DFT results

MGGAC run on orthorhombic CoNb₅ (space group Cmmm, #65) finished: density of states within about 0.2 eV of the Fermi level = 0.872 states/eV per atom
hybrid DFT (HSE06) run on orthorhombic AlGaMn₄ (space group Cmmm, #65), (100)-oriented surface, 5.8-Å-thick slab finished: density of states within about 0.2 eV of the Fermi level = 0.308 states/eV per atom, largest spin moment on one atom = 3.954 μB
DFT-PBEsol run on hexagonal InAu₂Ca (space group P6₃/mmc, #194), (101̄0)-oriented surface, 8.1-Å-thick slab (remark: doubtful) finished: density of states within about 0.2 eV of the Fermi level = 0.522 states/eV per atom
DFT (r2SCAN) run on ScHf4Rh5 (space group P4/mmm), (101) surface, 9.5 Å film finished: density of states within about 0.2 eV of the Fermi level = 0.751 states/eV per atom
r²SCAN+rVV10+SOC run on MgYAl4 (space group P-3m1), (10-10) surface, 4.8 Å film (remark: doubtful) finished: density of states within about 0.2 eV of the Fermi level = 0.494 states/eV per atom
WC run on tetragonal Zn₂Hf₃ (space group P4/mmm, #123), (110)-oriented surface, 9.1-Å-thick slab finished: density of states within about 0.2 eV of the Fermi level = 1.007 states/eV per atom
hybrid DFT (HSE06) run on cubic Mg₂Ca₆O (space group Fm3̄m, #225), (111)-oriented surface, 11.7-Å-thick slab finished: density of states within about 0.2 eV of the Fermi level = 0.570 states/eV per atom
DFT (r2SCAN) run on orthorhombic Al₆Au₂Pd (space group Immm, #71), (001)-oriented surface, 19.0-Å-thick slab finished: density of states within about 0.2 eV of the Fermi level = 0.400 states/eV per atom
PBEsol+U run on tetragonal Er₂Mg (space group I4/mmm, #139) finished: density of states within about 0.2 eV of the Fermi level = 0.816 states/eV per atom, mean Fermi velocity = 3.681 10⁵ m/s, spin polarisation near the Fermi level = 2.66 %, largest spin moment on one atom = 2.039 μB
r²SCAN+rVV10 run on tetragonal TaHfVC₃ (space group I4mm, #107), (100)-oriented surface, 7.8-Å-thick slab finished: density of states within about 0.2 eV of the Fermi level = 0.382 states/eV per atom
hybrid DFT (HSE06) run on Au2Al (space group Cmc21) finished: density of states within about 0.2 eV of the Fermi level = 0.227 states/eV per atom
HSE12s run on hexagonal BiInAu (space group P6₃mc, #186), (101̄0)-oriented surface, 7.8-Å-thick slab finished: density of states within about 0.2 eV of the Fermi level = 0.376 states/eV per atom